| Compound | System | Method | Remark | d_13,14 (cation layers numbered from the P+ surface) [Å] | d_14,15 (cation layers numbered from the P+ surface) [Å] | d_15,16 (cation layers numbered from the P+ surface) [Å] |
|---|---|---|---|---|---|---|
| unsupported (101) nanosheet comprising 16 cationic layers of orthorhombic Pca21-HfO₂ | polar c axis, bare surfaces, positive and negative faces defined by the polarization before relaxation | r2SCAN+rVV10 | not checked against measurements; the film left that phase as it relaxed, and what it became depends on the search; the phase may yet survive in DFT; a lower form may have been missed | 1.503 | 2.199 | 1.306 |